Task: estimate the DD-RSH-CAM result for Au on In's site in bixbyite In2O3 in Ia-3 (on the 8a site with 6 O neighbours at a mean 2.18 Å) (remark: this charge state isn't settled).
Answer: nearest-neighbor Au-O distance (charge state +2) 1.99 Å, Δr(Au) from the lattice site, q = +2 0.01 Å, nearest-neighbor Au-O distance (charge state +1) 2.02 Å, Δr(Au) from the lattice site, q = +1 0.00 Å, nearest-neighbor Au-O distance (charge state 0) 2.03 Å and Δr(Au) from the lattice site, q = 0 0.00 Å